bare NiSi(010), in the setting Pnma, whose b is the shortest axis, reaction aniline → NHPh* + H* (by N-H scission), 1.13 nm² cell, gas at 10 Pa / transition-state theory on r2SCAN+rVV10 (remark: this method missed its lab check on sticking probabilities; assumes that the H is carried off; the slab has a lower form) / log10 of net reaction events per site per second at 150 °C, disregarding competing reactions: 3.3 / log10 of net reaction events per site per second at 250 °C, disregarding competing reactions: 4.3 / log10 of net reaction events per site per second at 350 °C, disregarding competing reactions: 4.3 / log10 of net reaction events per site per second at 450 °C, disregarding competing reactions: 4.3
α-Al2O3, Au(i), net spin 0 μB at charge +3 and 1 μB at charge +2, in a metastable form at charge +2 / HSE06 (remark: the same atoms are lower as another defect) / charge-state transition level (3+/2+) referenced to the VBM: 2.05 eV / charge-state transition level (3+/2+) under the CBM: 6.06 eV
two-atom system of uncharged Al and Re in free space, lowest electronic state found, the interaction energy over the bare nuclei's repulsion / scalar-relativistic r2SCAN (remark: not checked against measurements; lacks spin-orbit coupling, which matters here) / V(r)/[Z₁Z₂e²/(4πε₀r)] at a separation of 1.5 Å: 0.00129 / V(r)/[Z₁Z₂e²/(4πε₀r)] at a separation of 1.6 Å: 0.000807 / V(r)/[Z₁Z₂e²/(4πε₀r)] at a separation of 1.8 Å: 0.000183 / V(r)/[Z₁Z₂e²/(4πε₀r)] at a separation of 2 Å: -0.000142 / V(r)/[Z₁Z₂e²/(4πε₀r)] at a separation of 2.2 Å: -0.000279
gas-phase dissociation V(OMe)4⁻ → V(OMe)3 + OCH3⁻ / ωB97M-V//ωB97X-D3(BJ) (remark: not checked against measurements) / 0 K dissociation energy: 3.31 eV
appearance of Cl⁺ from gaseous SiCl2(NCO) under electron impact (co-products: SiCl(NCO) + 2 e⁻) / B2GP-PLYP-D3(BJ)//ωB97X-D3(BJ) (remark: not checked against measurements) / E_th (thermochemical, 0 K): 15.77 eV
amorphous indium zinc oxide with an atomic In:Zn ratio of 5:1, In atom (bonded to 6 O at 2.14 to 2.32 Å), defect-free, quenched sample 2 / HSE06 on r2SCAN geometries (remark: such values missed their lab check, which had only other elements; a learned potential made the glass) / quadrupole coupling constant C_Q of ¹¹⁵In: -130 MHz
TiN (Fm-3m), under a constant hydrostatic tension of 2 GPa, in shear on (110) along [1-10], other stresses relaxed, stress and strain counted from the hydrostatic state / r2SCAN (remark: past the first instability in r2SCAN) / Cauchy shear stress at 14% shear strain: 26.7 GPa / Cauchy shear stress at 17.5% shear strain: 28.9 GPa / Cauchy shear stress at 21% shear strain: 29.2 GPa / Cauchy shear stress at 24.5% shear strain: 28.4 GPa
2H-WSe2 (P63/mmc), interstitial Al / HSE06 (remark: a lower state may be missing; this method missed its lab check) / charge-state transition level (2+/+) referenced to the VBM: 0.32 eV / charge-state transition level (2+/+) under the CBM: 1.19 eV
reaction Ru(acac)2(CO)2(g) + 2 BH3(g) → Ru(s) + 2 BH2OC(CH3)(CHC(CH3)(O))(g) + 1/4 Hacac(g) + 3/4 CO2(g), Hacac: acetylacetone (enol), acac: acetylacetonate / rev-vdW-DF2 (remark: this method missed its lab check, putting depositions too far uphill) / reaction energy (electronic): -4.49 eV / Δ_rG at 200 °C, p_i = 1 bar for every gas: -4.15 eV / Δ_rG at 300 °C, p_i = 1 bar for every gas: -4.13 eV / Δ_rG at 400 °C, p_i = 1 bar for every gas: -4.10 eV
4H-SiC(0001), with one H on each top Si atom, after replacing 12.2 H per nm² by F, 0.98 nm² cell / HSE06//r2SCAN+rVV10 (remark: a rebuilt layer, which a real surface needn't reach; on the hexagonally stacked one of this polytype's two terraces; r2SCAN+rVV10 missed its lab check on level shifts) / shift of the vacuum level from the unmodified surface, relative to the potential deep in the slab: 2.44 eV
non-crystalline In–Ga–Zn oxide with [In]:[Ga]:[Zn] = 1:1:2, O atom (bonded to 2 In, 1 Ga and 1 Zn; 2.91 Å from the defect) at an O vacancy (charge +2; the missing O was bonded to 1 Ga and 2 Zn; nearest metals Zn at 1.9 Å, Zn at 2.1 Å, Ga at 2.6 Å, Ga at 3.1 Å and Zn at 3.2 Å) / r2SCAN (remark: not checked against measurements; a learned potential made the glass; without the cell's charged background, about 0.2 eV higher per unit of positive charge; with the core hole its sign may differ) / initial-state O 1s core-level binding energy shift relative to the O average in the defect-free film: 0.33 eV / initial-state ΔBE(O 1s) vs. the same atom without the defect: 0.33 eV
additional O atom in a-TiN, mean over cells, no tunneling / RPBE + harmonic transition-state theory on rescaled r2SCAN geometries and vibrations (remark: not checked against measurements; a most stable site has a host atom moved to another place, and a lower one may have been missed; leaves out a cell with no converged saddle; for H in metallic glasses such barriers are mostly above the measured ones; a learned potential made the glass; may be off by several orders of magnitude) / common logarithm of the diffusion coefficient D (m² s⁻¹) at 25 °C: -63.3 / common logarithm of the diffusion coefficient D (m² s⁻¹) at 100 °C: -51.9 / common logarithm of the diffusion coefficient D (m² s⁻¹) at 400 °C: -31.9
extra Mg atom in phosphosilicate glass with one P to eight Si, Fermi level at mid-gap / PBEsol on r2SCAN geometries (remark: not checked against measurements; the glass is a bond-switching model; no lower charge was tried) / most stable charge state: 0.00 e
gas-phase dissociation SeH(vinyl)⁺ → Se(vinyl) + H⁺ / ωB97M-V//ωB97X-D3(BJ) (remark: not checked against measurements) / 0 K dissociation energy: 7.98 eV
GaSb (F-43m), Tl on Ga's site at the intrinsic stacking fault on (111), charge 0 / HSE06 on r2SCAN geometries (remark: not checked against measurements) / segregation energy at the site closest to the fault plane (negative = bound): -0.025 eV
the gas-phase dissociative ionization e⁻ + Ge(SiCl3)Cl3 → GeCl3 + SiCl3⁺ + 2 e⁻ / r2SCAN-D4//ωB97X-D3(BJ) (remark: not checked against measurements) / E_th (thermochemical, 0 K): 10.65 eV